DFT results

## ThNiPb [P-62m]
PET-OMat-S (machine-learned potential) results
softest optical mode frequency at q = 0 (negative if unstable): 43.75 cm⁻¹

## Na2CuGe2O6 [P21/c, no. 14]
PBE results
average distance from the Ge site to its 3 nearest neighbors: 1.779 Å

## Cd4S2SeTe [Cm, no. 8]
PBE results
electron band mass: 0.09 m_0

## IrPdNi2Si4 [Pm, no. 6]
r²SCAN results
average DOS within approximately ±0.2 eV of the Fermi level: 0.257 states/eV per atom